Computed values

r²SCAN+SOC predicts that the (100) surface of Li2TlAsS4 (I-42m) (9.9 Å film) has a computed bandgap of 2.1 eV.
DFT-r2SCAN gives the orthorhombic PdTiP (0 0 1) surface (Pnma) (film thickness 10.9 Å) (remark: doubtful: it includes the strain energy of another functional's geometry) an E_surf of 1.7 J m⁻².
DFT-r2SCAN gives cadmium at the silver position (Cd_Ag) in tetragonal AgCoRu₆ (P4/mmm) (site fraction 1/4) a unit-cell edge length a of 3.779 Å, a unit-cell edge length c of 7.597 Å, an average distance from the impurity site to the 12 nearest atoms of 2.751 Å and a change in average atomic volume of 0.511 %.
DFT-PBEsol gives platinum at the aluminum position (Pt_Al) (next to 6 Al and 8 Ru) in tetragonal Al₃Ru₂ (I4/mmm) (16.7% Pt-doped) an electronic DOS in a window of about ±0.4 eV centered on the Fermi energy of 0.430 states/eV per atom.
DFT-HSE06 predicts that Ru substituting for Fe (site 3 of 3) in W2Fe3Al2 (R3m) (1 in 12) has a computed largest energy gap near the Fermi level of 0.419 eV and a computed HOMO-LUMO energy gap ΔE_HL of 0.419 eV.
rVV10 predicts that chlorine at the sulfur position (Cl_S) (site 1 of 3) in rhombohedral ordered ScSbS₁.₅Se₁.₅ (R3m) (site fraction 1/12) has a ΔE_sub of -0.1 eV.
DFT (LDA) gives orthorhombic IrRuLa₄ (Cmmm) a computed bandgap of 0.0 eV.
DFT-PBEsol gives orthorhombic Al₆Fe₅ (Immm) a compression modulus of 151 GPa.
DFT-PBEsol gives orthorhombic Al₃NiCu (Cmcm) a heat of formation of -0.3 eV per atom.
DFT-PBEsol predicts that lead at the niobium position (Pb_Nb) in rock-salt NbC (site fraction 1/16) has a ΔE_sub of 7.9 eV.
DFT-HSE06 gives cobalt at the nickel position (Co_Ni) in hexagonal NiZr₅Sb₃ (P6₃/mcm) (16.7% Co-doped) an electronic DOS in a window of about ±0.4 eV centered on the Fermi energy of 0.492 states/eV per atom.
DFT-r2SCAN gives silicon at the germanium position (Si_Ge) in tetragonal SnAg₂LaGe (I4mm) (site fraction 1/5) an electronic DOS in a window of about ±0.4 eV centered on the Fermi energy of 0.260 states/eV per atom.
r²SCAN+SOC gives a neutral indium monovacancy (V_In) in tetragonal AlInMg (P4/nmm) (54-atom supercell) (remark: doubtful) an electronic DOS in a window of about ±0.4 eV centered on the Fermi energy of 0.440 states/eV per atom.
DFT-r2SCAN gives Sb4TeSe3Br4 (P3m1) a hole effective mass (harmonic mean over directions) of 0.866 m_0.
DFT-HSE06 gives tetragonal GaKTe₂ (I4̄2d) an atomic volume of 37 Å³/atom.
PET-OMat-S (machine-learned potential) gives antimony at the tin position (Sb_Sn) in tetragonal Sn₂Ge₅Si₅ (P4̄m2) (site fraction 1/4) a ΔE_sub of 0.5 eV.
HSE03 predicts that neutral interstitial copper (Cuᵢ) in monoclinic LaBaF₅ (C2/c) (28-atom supercell) has a computed largest energy gap near the Fermi level of 2.546 eV, a computed HOMO-LUMO energy gap ΔE_HL of 1.451 eV, a net μ_spin per cell of 1 Bohr magnetons and a largest local magnetic moment (spin contribution) of 0.124 Bohr magnetons.
r²SCAN+SOC gives the tetragonal Zn₄CuIr₃ (1 0 0) surface (I4/mmm) (film thickness 10.5 Å) (remark: doubtful: it includes the strain energy of another functional's geometry) an E_surf of 1.8 J m⁻².
rVV10 gives an isolated sheet of rhombohedral HgCa₂I₄ (R3̄m) (1-layer) a heat of formation of -1.6 eV per atom.
DFT-HSE06 gives a neutral palladium monovacancy (V_Pd) (site 5 of 5) in tetragonal Sn₃Pd₁₂W (P4/mmm) (supercell size: 32 atoms, reference: pure elements) (remark: doubtful: it includes the strain energy of another functional's geometry) an energy of formation of 1.4 eV.
HSE12s predicts that the (10-11) surface of HfNiSi (R-3m) (10.5 Å film) has a computed bandgap of 0.0 eV.
r²SCAN+rVV10 gives monoclinic In₂Sr₂O₅ (C2/m) a heat of formation of -2.4 eV per atom.
DFT-HSE06 predicts that nickel at the palladium position (Ni_Pd) in tetragonal Al₄Pd₄Ca₃ (I4̄2m) (site fraction 1/12) has an electronic DOS in a window of about ±0.4 eV centered on the Fermi energy of 0.409 states/eV per atom.
PET-OMAD-S (machine-learned potential) gives rhombohedral NbRbI₆ (R3̄) an atomic volume of 39 Å³/atom.
DFT-r2SCAN gives sulfur at the tellurium position (S_Te) in a sheet of Zr₃Se₄Te₂ (16.7% S-doped) an IP of 5.4 eV.
DFT-HSE06 predicts that the tetragonal TaZrC₂ (1 0 0) surface (P4/nmm) (film thickness 4.8 Å) has an electronic DOS in a window of about ±0.2 eV centered on the Fermi energy of 0.292 states/eV per atom.
DFT-r2SCAN predicts that the (11-20) surface of PtCu3 (R-3m) (5.3 Å film) has a work function Φ of 4.6 eV.
DFT-r2SCAN predicts that orthorhombic RhScSi₃ (Cmmm) has an atomic volume of 17 Å³/atom.
DFT-r2SCAN predicts that mercury at the indium position (Hg_In) in trigonal BiInAuNi₃ (P3m1) (site fraction 1/6) has an electronic DOS in a window of about ±0.4 eV centered on the Fermi energy of 0.566 states/eV per atom.
MS1 gives the monoclinic BaSi₂ (0 1 0) surface (C2/m) (film thickness 8.3 Å) (remark: doubtful: it includes the strain energy of another functional's geometry) an E_surf of 0.6 J m⁻².
DFT-HSE06 predicts that MoGaO4 (I41md) (remark: doubtful: it includes the strain energy of another functional's geometry) has a heat of formation of -1.9 eV per atom.
DFT-HSE06 gives monoclinic PdFe₅ (P2/m) an atomic volume of 13 Å³/atom.